DFT results

DFT-r2SCAN predicts that TiB2 in P6/mmm (AlB2-type structure, in shear on (0001) along [1-100], other stresses relaxed) has a length of the most stretched Ti–B bond at 0% shear strain of 2.376 Å, a length of the most stretched Ti–B bond at 1.4% shear strain of 2.393 Å, a length of the most stretched Ti–B bond at 3.5% shear strain of 2.420 Å, a length of the most stretched Ti–B bond at 7% shear strain of 2.468 Å, a length of the most stretched Ti–B bond at 10.5% shear strain of 2.520 Å and a length of the most stretched Ti–B bond at 14% shear strain of 2.575 Å.